Calculated properties

When the reaction O-H* + Ru(tmm)(CO)3 → O-Ru(CO)3(tmm·H)* (Ru(tmm)(CO)3 = tricarbonyl(trimethylenemethane)ruthenium) at a full inhibitor layer of ethanol (bound by EtOH + OH* → C2H5O* + H2O; 3.4 per nm²) on amorphous MoO3 with 4.1 OH per nm² (a model of molybdenum's native oxide) (1.46 nm² cell, gas at 10 Pa) is calculated with transition-state theory on HSE06-D3(BJ)//r2SCAN+rVV10 (remark: not checked against measurements; from a constrained structure, not a true saddle; one patch of a glass that a learned potential made; with estimated vibrations), the Arrhenius activation energy of the reaction from the adsorbed state (250 °C) is 0.84 eV, the log10 of the rate constant of the reaction from the adsorbed state in s⁻¹ (250 °C) is 5.1, the log10 of the reverse rate constant in s⁻¹ (250 °C) is 2.5 and the log10 of the forward rate per site in s⁻¹, ignoring the reverse reaction (250 °C) is -2.0. When the reaction [C6H5FN]* + MoCl5 → Cl* + [C6H5FN]MoCl4* at a full inhibitor layer of FC6H4NH2 (bound by FC6H4NH2 → C6H5NF* + ½ H2; 2.7 per nm²) on clean W(110) surface (10 Pa gas pressure, 1.48 nm² cell) is calculated with transition-state theory on optB88-vdW//r2SCAN+rVV10 (remark: not checked against measurements; each molecule is taken to wait as the bound ion; from a constrained structure, not a true saddle; the adsorbed precursor is ionized, so this holds only at about one per cell; with estimated vibrations), the Arrhenius activation energy of the reaction from the adsorbed state (400 °C) is 1.07 eV, the log10 of the rate constant of the reaction from the adsorbed state in s⁻¹ (400 °C) is 3.3 and the log10 of the forward rate per site in s⁻¹, ignoring the reverse reaction (400 °C) is 1.9. When the reaction [C7H5O2]* + Ru(tmm)(CO)3 → [C7H5O2]Ru(tmm)(CO)2* + CO (Ru(tmm)(CO)3 = tricarbonyl(trimethylenemethane)ruthenium) at a full inhibitor layer of benzoic acid (bound by PhCOOH + OH* → C7H5O2* + H2O; 3.4 per nm²), less one molecule per cell, on amorphous SiO2 surface with an OH density of 4.1 nm⁻² (10 Pa gas pressure, 1.45 nm² cell) is calculated with transition-state theory on optB88-vdW//r2SCAN+rVV10 (remark: not checked against measurements; an unconfirmed saddle; one patch of a glass that a learned potential made; the slab has a lower form; with estimated vibrations), the Arrhenius activation energy of the reaction from the adsorbed state (250 °C) is 1.70 eV, the log10 of the rate constant of the reaction from the adsorbed state in s⁻¹ (250 °C) is -2.3, the log10 of the reverse rate constant in s⁻¹ (250 °C) is 8.6 and the log10 of the reaction probability per collision (250 °C) is -10.5. When the reaction AlH3(NMe3) → AlH3* + NMe3* (AlH3(NMe3) = trihydrido(trimethylamine)aluminium) at a full inhibitor layer of butanethiol (bound by BuSH → C4H9S* + ½ H2; 6.1 per nm²) on clean Cu(111) surface (10 Pa gas pressure, 1.48 nm² cell) is calculated with transition-state theory on rev-vdW-DF2//r2SCAN+rVV10 (remark: not checked against measurements; a higher saddle may lie on the way; an unconfirmed saddle; includes a rearrangement of the surface; other bonds change too; the inhibitors move aside, over an unknown barrier; with estimated vibrations), the Arrhenius activation energy of the reaction from the adsorbed state (250 °C) is 2.39 eV, the log10 of the rate constant of the reaction from the adsorbed state in s⁻¹ (250 °C) is -10.7, the log10 of the reverse rate constant in s⁻¹ (250 °C) is -11.0 and the log10 of the reaction probability per collision (250 °C) is -25.7.